{"formula": "fluorinated monoclinic HfO2 (-111) with 18.3 fluorine atoms per square nanometre, after 4.6 replacements per square nanometre of an O atom by 2 fluorine atoms", "case": "one impact of a neutral 50 eV Ar atom, normal incidence, impact line 0.85 Å from a F atom 2.1 Å below the top and 1.61 Å from a Hf atom 2.9 Å below the top, slab at 0 K", "xc": "RPBE on r2SCAN geometries", "remark": "not checked against measurements; one trajectory, not a mean; too near zero to tell its sign", "total-energy difference, final state (relaxed slab, departed species at rest) minus initial state (undisturbed slab, free projectile) [eV]": 0.06}
{"formula": "single Hf adatom on clean RuAl(110)", "xc": "rev-vdW-DF2", "nearest-neighbor Ru distance at the saddle point of the minimum-barrier hop [angstrom]": 2.30, "h_TS of the easiest hop (zero at the clean surface's outermost atom) [angstrom]": 1.91, "Bader charge at the transition state of the lowest-barrier hop [e]": 0.73, "magnitude of the adatom's Hirshfeld spin moment at the transition state of the lowest-barrier hop [μB]": 0.00}
{"formula": "beta-Si3N4", "sg": "P63/m", "case": "Al on Si's site next to Si on N's site, on the N site with 3 Si neighbours at a mean 1.74 Å, net spin 1 μB at charge -1 and 0 μB at charge -2", "xc": "HSE06", "remark": "one charge is never the lowest (negative U); the pair isn't bound at some charges; such values missed their lab check", "luminescence band width at 0 K for capture of an electron by the defect with charge -1 [eV]": 0.53, "emission linewidth at 0 K for hole capture by the -2 charge state [eV]": 0.54}
{"formula": "loss of H⁺ from the neutral complex [WO(H2PO4)2(OH)2(H2O)] to give [WO2(H2PO4)2(OH)(H2O)]⁻ in water", "case": "ligand, in any protonation state: phosphate", "xc": "ωB97M-V/C-PCM//B3LYP-D4 with no outer waters and a literature proton hydration energy", "remark": "the same calculation in ωB97M-V/SMD missed its lab check", "pKa (25 °C)": -9.1}
{"formula": "amorphous InZnO_x (In/Zn = 2/1)", "case": "In atom (bonded to 5 O; 2.67 Å from the defect) at interstitial H (charge -1; as a hydroxyl; nearest metals Zn at 2.5 Å, Zn at 2.6 Å, Zn at 2.6 Å, In at 2.7 Å and In at 2.8 Å)", "xc": "r²SCAN", "remark": "not checked against measurements; a learned potential made the glass; it may ionize in a larger cell; metals trap two of the electrons, and in HSE06 such forms are almost never as stable as charge +1; without the cell's charged background, about 0.2 eV higher per unit of positive charge; with the core hole its sign may differ", "initial-state In 1s binding energy relative to the average for indium in the defect-free film [eV]": 0.20, "initial-state In 1s core-level binding energy shift relative to the same atom in the defect-free structure [eV]": 0.19}
{"formula": "Pd diffusion along the Σ11 (113)[1-10] symmetric tilt grain boundary in fcc Ir", "xc": "r²SCAN", "remark": "this method missed its lab check", "segregation energy, E_seg, with respect to the most stable bulk site in Ir (negative for attraction) [eV]": -0.23}
{"formula": "HfZrO4", "sg": "Pc", "case": "La on Hf's site next to Ta on Hf's site, polar orthorhombic phase, Hf and Zr in alternate (001) planes, charge -1, spin 1/2, about C1 symmetry", "xc": "DD-PBE0 on HSE06 geometries", "integrated spin density summed over all Hf sites [electrons]": 0.01, "integrated spin density summed over all La sites [electrons]": 0.01, "integrated spin density summed over all O sites [electrons]": 0.24, "integrated spin density summed over all Ta sites [electrons]": 0.66, "integrated spin density summed over all Zr sites [electrons]": 0.08}
{"formula": "CuAu-I ordered InGaAs2", "sg": "P-4m2", "case": "Be on Ga's site next to Si on In's site, In and Ga in alternate (001) planes (the real alloy is mostly random), charge 0, atom: Be with 4 As at 2.29 to 2.41 Å, part of the defect", "xc": "r²SCAN", "ground-state Bader charge of Be [e]": 1.54}
{"formula": "AlN(0001) with OH on three in four of the top Al atoms and H2O on the rest", "case": "recoil ejection of Al(OH2) from the surface, entire Al(OH2) fragment knocked perpendicularly away from the surface, initially held by 3 Al–N bonds with its Al atom 2.36 Å lower than the highest atom, lateral cell area 1.00 nm², 0 K", "xc": "RPBE on r2SCAN geometries", "remark": "not checked against measurements", "energy required to fully detach neutral Al(OH2) without re-optimisation of either fragment [eV]": 13.30}
{"formula": "wurtzite Zn0.67Mg0.33O with Si on 4.17% of the cation sites and compensating vacancies on 4.17% of the cation sites", "case": "stress-free, one quasi-random Zn28Mg16Si2O48 cell", "xc": "r2SCAN+rVV10", "remark": "not checked against measurements", "electromechanical coupling factor kt² [%]": 15.7}
{"formula": "Si(100)-(2×1):I with one I on each dimer atom", "case": "etch step F(g) → F (on its neighbour Si), with none of the surface's bonds parted (the first reaction of F• near the Si-Si dimer bond of (*Si)2(*SiI)SiI), lateral cell area of 1.18 nm²", "xc": "RPBE//r2SCAN+rVV10", "remark": "r2SCAN+rVV10 missed its lab check on barriers; a barrierless path may exist; a higher saddle may lie on the way; another bond may react more easily; includes the strain of a crowded layer; its electronic state is in doubt; semilocal DFT tends to lower or remove radicals' barriers; the etchant has already bound at the start; the path was followed in a higher electronic state; the saddle covers only a later part of the step; the saddle may be that of another motion", "transition state energy with respect to the separated reactants [eV]": -2.25}
{"formula": "single cobalt adatom on Al(111) whose surface layer is a quarter Ge", "xc": "transition-state theory on PBEsol with r2SCAN+rVV10's prefactor", "remark": "not checked against measurements; the adatom is metastable, as it's lower once it enters or rearranges the surface; functionals disagree on its spin; the added element's arrangement is assumed", "rate constant k_hop(25 °C) per path, easiest direction [s⁻¹]": 2e+07, "rate constant k_hop(100 °C) per path, easiest direction [s⁻¹]": 2.5e+08, "rate constant k_hop(250 °C) per path, easiest direction [s⁻¹]": 4.5e+09, "rate constant k_hop(400 °C) per path, easiest direction [s⁻¹]": 2.3e+10}
{"formula": "H3PO4 attack on a Ti(OH)2F-OTi(OH)3 cluster representing TiO2 with Ti–O bond rupture in aqueous medium", "case": "3 additional explicit waters, etchant concentration 1 mol/L, via initial coordination of the entering group to the metal", "xc": "ωB97M-V/SMD//B3LYP-D4", "remark": "this method missed its lab check; the vibrations don't confirm a saddle; the metal has fewer neighbors than in many solids, so may react far more easily than its film; the metal may hold too few waters; ωB97M-V's barriers on metals are below measured ones; forms with a further bridge, which can be much lower, were left out", "Gibbs energy of activation at 25 °C taken as the largest increase from the reactants or any preceding minimum [kJ mol⁻¹]": 49.7, "common logarithm of the transition-state theory (TST) rate per bond per second in 1 molar etchant at 25 °C": 4.1}
{"formula": "boron nitride", "sg": "F-43m", "case": "substitutional carbon impurity at the nitrogen site, M_tot = 1 μ_B at q = 0, M_tot = 0 μ_B at q = -1", "xc": "r²SCAN", "remark": "this method missed its lab check", "acceptor ionization energy (0/1-) [eV]": 0.59, "charge-state transition level (0/1-) under the CBM [eV]": 4.41}
{"formula": "amorphous InGaZnO4 of low density (4.75 g/cm³)", "case": "O atom (bonded to 1 In, 1 Ga and 1 Zn; 2.71 Å from the defect) at an O vacancy holding one H (charge -1; as H on metal; the missing O was bonded to 2 In, 1 Ga and 1 Zn; nearest metals In at 1.7 Å, Ga at 2.0 Å, In at 2.4 Å, Zn at 2.7 Å and Zn at 3.4 Å)", "xc": "HSE06 on r2SCAN geometries", "remark": "such values missed their lab check; a learned potential made the glass; it may ionize in a larger cell; metals trap two of the electrons, and in HSE06 such forms are almost never as stable as charge +1", "¹⁷O quadrupole coupling constant (C_Q) [MHz]": 5.70}
{"formula": "(2×1) Si0.5Ge0.5(100) with one fluorine atom chemisorbed on each atom of the surface dimers", "case": "etch step F2(g) → F (on a further Si) + F (on the site's neighbour Ge and a further Ge), with the surface's Ge-Ge parted (the first reaction of F2 near the Si-Ge back bond of (*Ge)2(*GeF)SiF), at a site with one Si that starts bonded to F at 1.59, Ge at 2.38, Ge at 2.39 and Ge at 2.46 Å, 1.22 nm² cell", "xc": "r2SCAN+rVV10", "remark": "this method missed its lab check on barriers; another bond may react more easily; one random arrangement of the alloy", "activation energy E_a with respect to the adsorbed reactant state [eV]": 0.05, "TS energy relative to isolated reactants [eV]": -0.20, "reverse barrier [eV]": 5.18, "overall reaction barrier, taken as the greatest climb from any state to one after it [eV]": 0.05}
{"formula": "clean Ge(001)-(2×1)", "case": "reaction GeH3C4H9(g) → GeH2C4H9* + H* (dissociative adsorption) at neighbouring atoms of two dimers in one row (bare Ge and bare Ge), 2.56 nm² slab cell", "xc": "HSE06-D3(BJ)//r2SCAN+rVV10", "remark": "r2SCAN+rVV10 missed its lab check on barriers; a state with two lone dangling bonds may have a lower, spin-polarized form", "energy barrier measured from the adsorbed state [eV]": 0.66, "E_TS relative to separated reactants [eV]": -0.21, "reverse barrier [eV]": 1.65, "effective energy barrier (largest climb from any state to any later state on the path) [eV]": 0.66}
{"formula": "O-vacancy defect near the interface of an amorphous ZrO2 film on amorphous Al2O3", "case": "site in the amorphous ZrO2 film, 2.0 Å off interface 1, CN = 3 (Zr)", "xc": "TASK", "remark": "one site in one model; not converged with the cell's size; the same calculation in HSE06 missed its lab check", "effective electron correlation energy, U_eff, of the defect in charge state -1 [eV]": 0.61}
{"formula": "amorphous phase of In-Ga-Zn-O with 3:1:1 cation stoichiometry", "case": "O atom (bonded to 1 In, 1 Ga and 1 Zn at 1.89 to 2.01 Å), defect-free, melt-quenched sample 5", "xc": "r2SCAN with semicore states", "remark": "such values missed their lab check; a learned potential made the glass", "¹⁷O quadrupole coupling constant (C_Q) [MHz]": -5.19}
{"formula": "adsorbate-free NiAl(110)", "case": "ordered monolayer of the amine C8H19N (R-NH2 → RNH2*, R = octyl), 3.46 × 10¹⁴ molecules/cm², 2 per cell", "xc": "optB88-vdW on rev-vdW-DF2 geometries", "remark": "not checked against measurements; noisy by about 0.05 eV", "bare-surface work function Φ_0 [eV]": 4.89}
{"formula": "amorphous GaZnO_x (Ga/Zn = 5/1)", "case": "O atom (bonded to 3 Ga; 3.74 Å from the defect) at interstitial H (charge +1; as a hydroxyl; nearest metals Ga at 2.4 Å, Ga at 2.4 Å, Ga at 2.5 Å, Ga at 2.9 Å and Zn at 3.1 Å)", "xc": "LAK on r2SCAN geometries", "remark": "such values missed their lab check; a learned potential made the glass", "¹⁷O quadrupole coupling constant (C_Q) [MHz]": 5.68}
{"formula": "amorphous InGaO_x (In/Ga = 1/2)", "case": "O atom (bonded to 1 In and 2 Ga; 3.15 Å from the defect) at interstitial H (charge -1; as a hydroxyl; nearest metals Ga at 2.4 Å, In at 2.7 Å, Ga at 2.8 Å, Ga at 3.1 Å and Ga at 3.2 Å)", "xc": "r²SCAN", "remark": "not checked against measurements; a learned potential made the glass; metals trap two of the electrons, and in HSE06 such forms are almost never as stable as charge +1; includes a lasting rearrangement of the glass; without the cell's charged background, about 0.2 eV higher per unit of positive charge; with the core hole its sign may differ", "initial-state O 1s binding energy relative to the average for oxygen in the defect-free film [eV]": -0.06, "initial-state O 1s core-level binding energy shift relative to the same atom in the defect-free structure [eV]": 0.16}
{"formula": "gas-phase ion-pair formation e⁻ + AsMe2(NEt2) → AsMe2⁻ + NEt2⁺ (rearranged) + e⁻", "xc": "r2SCAN-D4//ωB97X-D3(BJ)", "remark": "not checked against measurements", "thermodynamic threshold (T = 0 K) [eV]": 6.78}
{"formula": "sapphire (aluminium oxide)", "case": "complex formed by a substitutional gallium impurity at the aluminum site and a hydrogen interstitial, total spin moment of 0 μB in the +1 charge state and 1 μB in the 0 charge state, with a metastable structure in the +1 charge state", "xc": "r²SCAN", "remark": "one charge is never the lowest (negative U); one vibration describes it poorly; from an extrapolated curve; such values missed their lab check", "dimensionless Huang–Rhys coupling constant S for the defect relaxing in charge state 0 from its charge +1 geometry": 56}
{"formula": "a single Sb adatom on Pt(111)", "xc": "transition-state theory on PBEsol with r2SCAN+rVV10's prefactor", "remark": "the same calculation in r2SCAN+rVV10 missed its lab check on barriers", "rate constant k_hop(25 °C) per path, easiest direction [s⁻¹]": 7.4e+07, "rate constant k_hop(100 °C) per path, easiest direction [s⁻¹]": 6e+08, "rate constant k_hop(250 °C) per path, easiest direction [s⁻¹]": 6.5e+09, "rate constant k_hop(400 °C) per path, easiest direction [s⁻¹]": 2.5e+10}
{"formula": "H-covered GaN(000-1)", "case": "reaction GaCl(g) + H* → GaHCl* (insertion in a surface bond) at a surface N atom, H on three top atoms in four, 1.05 nm² cell", "xc": "transition-state theory on ωB97M-V//r2SCAN+rVV10", "remark": "not checked against measurements", "log10 of the gas-surface reaction rate in s⁻¹ per free site at a reactant gas pressure of 1 Torr and 700 °C": -0.3, "log10 of the gas-surface reaction rate in s⁻¹ per free site at a reactant gas pressure of 1 Torr and 900 °C": 0.3, "log10 of the gas-surface reaction rate in s⁻¹ per free site at a reactant gas pressure of 1 Torr and 1100 °C": 0.7, "log10 of the rate constant in s⁻¹ from the adsorbed state at 700 °C": 2.7, "log10 of the rate constant in s⁻¹ from the adsorbed state at 900 °C": 4.5, "log10 of the rate constant in s⁻¹ from the adsorbed state at 1100 °C": 5.7}
{"formula": "rock salt magnesia", "case": "complex formed by a substitutional aluminum impurity at the magnesium site and a substitutional lithium impurity at the magnesium site, most stable geometry for each charge state", "xc": "HSEsol", "remark": "not checked against measurements", "defect relaxation volume for q = 0 [Å3]": -4.8, "biaxial strain coefficient of the defect formation energy ((001) plane, tensile positive), lowest value over all orientations, charge state 0 [meV/%]": 69, "max. slope of formation energy vs. (001) biaxial tensile strain across orientational variants of the defect, charge 0 [meV/%]": 77, "strain sensitivity of the defect formation energy under [110] uniaxial tensile stress, signed minimum over orientations (q = 0) [meV/%]": 30, "dE_f/dε for uniaxial stress ∥ [110] (ε > 0 in tension, q = 0, max. over orientations) [meV/%]": 42}
{"formula": "cobalt disilicide", "sg": "Fm-3m", "case": "substitutional osmium impurity at the silicon site, element-rich limits at μ_i = μ_i(pure element) or where a vacancy formation energy reaches zero, other compounds neglected", "xc": "PBEsol on r2SCAN geometries", "remark": "not checked against measurements", "dissolution energy of Os from bulk Os (Co-rich) [eV]": 0.37, "dissolution energy of Os from bulk Os (Si-rich) [eV]": 1.24}
{"formula": "W_Ga + H near the interface of amorphous Al2O3 on amorphous InGaZnO4", "case": "distance from interface 2 into the amorphous InGaZnO4: 2.6 Å", "xc": "r²SCAN", "remark": "one site in one model; includes a wider rearrangement of the stack; an unsure charge correction; its depth differs with its charge; not checked against measurements", "passivation reaction energy at the midgap Fermi level of amorphous InGaZnO4, chemical potential set by H2 molecules (negative if exothermic) [eV]": -1.74}
{"formula": "Au", "sg": "Fm-3m", "case": "Hf on Au's site at the 1/2⟨110⟩ edge dislocation, Burgers vector 1/2⟨110⟩, line along ⟨112⟩, glide plane (111), one defect per 10.0 Å of line", "xc": "r2SCAN on PBEsol geometries", "remark": "this method missed its lab check in other metals", "binding energy to the dislocation (positive = attractive) [eV]": 0.06}
{"formula": "amorphous SiO2 with 4.1 F per nm²", "case": "etch step (*O)SiF3 + CF2(g) → SiF3-CF2-*O (CF2 inserting into the Si-O back bond; once the site has reacted with 2 HF), at a site with one Si that starts bonded to F at 1.56, F at 1.57, F at 1.57 and O at 1.60 Å, whose 1.60 Å bond breaks, 1.45 nm² cell", "xc": "RPBE//r2SCAN+rVV10", "remark": "r2SCAN+rVV10 missed its lab check on barriers; one patch of a glass that a learned potential made; one site of one small amorphous model; the surface is metastable, as it has a lower form", "activation energy E_a with respect to the adsorbed reactant state [eV]": 1.46, "TS energy relative to isolated reactants [eV]": 1.60, "reverse barrier [eV]": 1.18, "overall reaction barrier, taken as the greatest climb from any state to one after it [eV]": 1.60}
{"formula": "aqueous conversion of [Hg(C5H7O2)(H2O)3]⁺ (roughly seesaw, singlet, ligand bound by 1 C) to [Hg(C5H7O2)(H2O)]⁺ (linear, singlet, ligand bound by 1 C)", "case": "balanced by liquid water; ligand, in any protonation state: acetylacetonate", "xc": "r2SCAN-D4/SMD//B3LYP-D4 with no outer waters", "remark": "not checked against measurements", "change in standard Gibbs free energy at 25 °C [kJ mol⁻¹]": 1.3}